compound	space group	case	method	result
GaIn$_4$P$_2$As$_3$	Imm2	+1% biaxial strain in the (100) plane	DFT-PBEsol	energy relative to the unstrained cell 1.938 meV/atom; mean in-plane stress, positive in tension 1.173 GPa
Ni$_2$PI	Cm	+1.2% biaxial strain in the (001) plane	PET-MAD-S 1.6 (machine-learned potential)	energy relative to the unstrained cell 3.235 meV/atom; mean in-plane stress, positive in tension 2.426 GPa
NaNbO3	Amm2	-2% uniaxial strain along [010]	DFT-PBEsol	energy relative to the unstrained cell 3.092 meV/atom; uniaxial stress, positive in tension -4.017 GPa
tetragonal Mo$_2$B	I4/mcm	+1% biaxial strain in the (001) plane	MACE-MPA-0 (machine-learned potential)	energy relative to the unstrained cell 3.715 meV/atom; mean in-plane stress, positive in tension 4.869 GPa